DFT results

Within DFT (PBEsol), the (100) surface of BaAl2Te4 [I422] (12.7 Å film) is found to have a calculated electronic band gap of 1.80 eV.
Within DFT (PBE), the (010) surface of NbMo2 [Fmmm] (4.5 Å film) is found to have a calculated electronic band gap of 0.00 eV.